Calculated properties

Formula  Symmetry  Case  Functional  Remark  Result
LaIr2Ge2  P4/nmm  (100) surface, 4.3 Å film  PBEsol  -  density of states within about 0.2 eV of the Fermi energy 0.648 states/eV per atom
VRu3  Pm-3m  -  rMS-RPBEl  doubtful: it includes the strain energy of another functional's geometry  formation energy from the elements -0.10 eV atom⁻¹
MgCu2SiSe4  I-42m  (100) surface, 5.7 Å film  GAM  doubtful: it includes the strain energy of another functional's geometry  surface energy γ 0.27 J/m²
NiSiSe  Pca21  -  r2SCAN+rVV10  -  formation energy from the elements -0.35 eV atom⁻¹
HfTeSe4  C2/m  neutral selenium vacancy (V_Se) (next to 2 Hf and 1 Te), 36-atom cell, from the pure elements  rVV10  -  defect formation enthalpy ΔH_f 1.54 eV
Fe4Pt3Ni7  P4/mmm  Mn substituting for Ni (site 1 of 4), 14.3% Mn  LDA (VWN)  -  density of states within about 0.4 eV of the Fermi energy 1.192 states/eV per atom; near-E_F spin polarization -19.98 %; M_tot per cell 15.88 μB; maximum local spin moment 2.639 μB
Cu8GaAl2(100) surface  P-1  10.6 Å film  PBEsol  -  surface energy γ 1.83 J/m²
BaAuNiSn2(100) surface  P4/nmm  7.0 Å film  HISS+SOC  -  work function φ 3.59 eV
Ta15Nb  Cmmm  -  r2SCAN  -  density of states within about 0.4 eV of the Fermi energy 1.302 states/eV per atom
Zr2TaC2  C2/c  neutral Zr interstitial, 30-atom cell, from the pure elements  r2SCAN-L  doubtful: it includes the strain energy of another functional's geometry  defect formation enthalpy ΔH_f 4.90 eV
TaTi2SiC4(11-20) surface  P3m1  8.2 Å film  MACE-MPA-0 (machine-learned potential)  -  surface energy γ 1.84 J/m²
Hg2Zn2OF6  Fd-3m  neutral O vacancy, 44-atom cell, from the pure elements  r2SCAN+D4  -  defect formation enthalpy ΔH_f 2.13 eV
Sr2AgBi  Fm-3m  -  PBEsol+D3(BJ)  without LO-TO splitting  highest optical phonon frequency at Γ 129 1/cm
LaIrGe2(001) surface  Cmcm  8.7 Å film  rev-vdW-DF2  doubtful: it includes the strain energy of another functional's geometry  surface energy γ 1.21 J/m²
Rb2LaBiS4  P2/m  neutral bismuth antisite on the lanthanum site (Bi_La), 32-atom cell  HSE06  -  computed largest eigenvalue gap in the neighborhood of the Fermi level 2.527 eV; computed HOMO-LUMO gap 2.527 eV
LuTeH  P-6m2  -  r2SCAN  -  atomic volume 18.4 Å3/atom